DFT results

HSE06 gives cubic Ba₂RuAlO₆ (No. 225) ([110]–[001] shear strain: +4.5%) (remark: not the ground state) a max. atomic spin moment ms of 1.769 μ_B, an energy relative to the unstrained structure of 10.53 meV per atom and a shear stress of 6.166 GPa. LDA gives CdI2-type vanadium diiodide (No. 164) (+3% strain along [11̄00], no Poisson relaxation) a max. atomic spin moment ms of 2.677 μ_B, an energy relative to the unstrained structure of 5.660 meV per atom and a σ (uniaxial, tension positive) of 1.983 GPa. PBEsol+U predicts that orthorhombic Cu₂MnZrSe₄ (No. 42) has a max. atomic spin moment ms of 4.441 μ_B. r2SCAN predicts that trigonal BaOsAsO₆ (No. 149) (remark: not the ground state; doubtful: two programs disagree under PBEsol) has a max. atomic spin moment ms of 1.578 μ_B.